DFT results

crystal; case; theory; remark; standard Gibbs energy change at 25 °C [kJ/mol]
aqueous conversion of [La(OH)3(H2O)5] (dodecahedral, singlet) to [La(OH)3(H2O)2] (square pyramidal, singlet); stoichiometry completed with H₂O(l); ωB97M-V/SMD//B3LYP-D4 with 12 explicit outer waters and a learned potential's vibrations; "not checked against measurements; unsure by about 10 kJ/mol"; 15.0
aqueous conversion of [Bi(C3H4N2)(OH)(H2O)4]²⁺ (pentagonal pyramidal, singlet, ligand bound by 1 ring N, protonated at ring N) to [Bi(C3H4N2)(OH)(H2O)3]²⁺ (square pyramidal, singlet, ligand bound by 1 ring N, protonated at ring N); "balanced by liquid water; ligand, in any protonation state: pyrazole"; LC-ωPBE-D3(BJ)/SMD//B3LYP-D4 with no outer waters; not checked against measurements; -3.7
the aqueous conversion of [MoOF(OH)2(H2O)2] (distorted octahedral, doublet) to [MoOF(OH)2(H2O)] (trigonal bipyramidal, doublet); balanced by liquid water; LC-ωPBE-D3(BJ)/SMD//B3LYP-D4 with no outer waters; not checked against measurements; 4.4
aqueous conversion of [CuI(H2O)3] (distorted tetrahedral, singlet) to [CuI(H2O)2] (trigonal planar, singlet); stoichiometry completed with H₂O(l); ωB97M-V/SMD//B3LYP-D4 with no outer waters; not checked against measurements; -7.5
aqueous conversion of [In(C2H8N2)2(H2O)2]³⁺ (octahedral, singlet, ligand bound by 4 amine N) to [In(C2H8N2)(C2H9N2)(OH)(H2O)2]³⁺ (octahedral, singlet, ligand bound by 3 amine N, protonated at amine N); "balanced by liquid water; ligand, in any protonation state: ethylenediamine"; ωB97M-V/SMD//B3LYP-D4 with 12 explicit outer waters and a learned potential's vibrations; "not checked against measurements; unsure by about 10 kJ/mol"; 11.0
aqueous conversion of [Fe(NO3)(OH)(H2O)4]⁺ (octahedral, sextet, ligand bound by 1 O) to [Fe(NO3)(OH)(H2O)3]⁺ (octahedral, sextet, ligand bound by 2 O); "balanced by liquid water; ligand, in any protonation state: nitrate"; LC-ωPBE-D3(BJ)/SMD//B3LYP-D4 with no outer waters; "not checked against measurements; a structure keeps a stray imaginary mode"; -4.7
aqueous conversion of [Sb(H2SiO4)(OH)2(H2O)]⁻ (seesaw, singlet, ligand bound by 1 O, protonated at O ×2) to [Sb(H2SiO4)(OH)2]⁻ (trigonal pyramidal, singlet, ligand bound by 1 O, protonated at O ×2); "balanced by liquid water; ligand, in any protonation state: silicate"; ωB97M-V/SMD//B3LYP-D4 with no outer waters; not checked against measurements; -0.1
aqueous conversion of [Cd(H2PO4)(H2O)5]⁺ (octahedral, singlet, ligand bound by 1 phosphoryl O, protonated at phosphoryl O ×2) to [Cd(H2PO4)(H2O)6]⁺ (pentagonal bipyramidal, singlet, ligand bound by 1 phosphoryl O, protonated at phosphoryl O ×2); "balanced by liquid water; ligand, in any protonation state: phosphate"; LC-ωPBE-D3(BJ)/SMD//B3LYP-D4 with no outer waters; not checked against measurements; 22.0
the aqueous conversion of [Fe(C3H3O4)(H2O)5]²⁺ (octahedral, sextet, ligand bound by 1 carboxyl O, protonated at carboxyl O) to [Fe(C3H3O4)(H2O)4]²⁺ (octahedral, sextet, ligand bound by 2 carboxyl O, protonated at carboxyl O); "balanced by liquid water; ligand, in any protonation state: malonate"; r²SCAN-D4/SMD//B3LYP-D4 with no outer waters; not checked against measurements; 0.6
aqueous conversion of [TiO(C2F3O2)(OH)(H2O)3] (distorted octahedral, singlet, ligand bound by 1 carboxyl O) to [Ti(C2F3O2)(OH)3(H2O)2] (octahedral, singlet, ligand bound by 1 carboxyl O); "balanced by liquid water; ligand, in any protonation state: trifluoroacetate"; r²SCAN-D4/SMD//B3LYP-D4 with no outer waters; not checked against measurements; -16.9
the aqueous conversion of [Sc(C2H6O7P2)(H2O)5]⁺ (capped trigonal prismatic, singlet, ligand bound by 2 phosphoryl O, protonated at alcohol O and phosphoryl O ×2) to [Sc(C2H6O7P2)(H2O)4]⁺ (octahedral, singlet, ligand bound by 2 phosphoryl O, protonated at alcohol O and phosphoryl O ×2); "balanced by liquid water; ligand, in any protonation state: 1-hydroxyethane-1,1-diphosphonate"; LC-ωPBE-D3(BJ)/SMD//B3LYP-D4 with no outer waters; not checked against measurements; -8.3
aqueous conversion of [Fe(OH)3(H2O)]⁻ (tetrahedral, quintet) to [Fe(OH)3(H2O)2]⁻ (trigonal bipyramidal, quintet); stoichiometry completed with H₂O(l); ωB97M-V/SMD//B3LYP-D4 with 12 explicit outer waters and a learned potential's vibrations; "not checked against measurements; unsure by about 10 kJ/mol"; 7.0
aqueous conversion of [Hf(OH)2(H2O)6]²⁺ (dodecahedral, singlet) to [Hf(OH)2(H2O)4]²⁺ (octahedral, singlet); stoichiometry completed with H₂O(l); r²SCAN-D4/SMD//B3LYP-D4 with no outer waters; not checked against measurements; -3.6
aqueous conversion of [Ce(OH)(H2O)7]²⁺ (dodecahedral, doublet) to [Ce(OH)(H2O)6]²⁺ (pentagonal bipyramidal, doublet); stoichiometry completed with H₂O(l); r²SCAN-D4/SMD//B3LYP-D4 with no outer waters; "not checked against measurements; Ce's f orbital was held fixed, which can move it by several kJ/mol"; 3.4
the aqueous conversion of [Ru(C5H8NO4)(OH)(H2O)3]⁺ (octahedral, doublet, ligand bound by 1 amine N and 1 carboxyl O, protonated at carboxyl O) to [Ru(C5H7NO4)(H2O)3]⁺ (octahedral, doublet, ligand bound by 1 amine N and 2 carboxyl O); "balanced by liquid water; ligand, in any protonation state: L-glutamate"; r²SCAN-D4/SMD//B3LYP-D4 with no outer waters; not checked against measurements; -3.8
conversion of singlet distorted octahedral [RuOF3(OH)(H2O)] to singlet trigonal bipyramidal [RuOF3(OH)] in aqueous solution; stoichiometry completed with H₂O(l); ωB97M-V/SMD//B3LYP-D4 with no outer waters; not checked against measurements; -4.3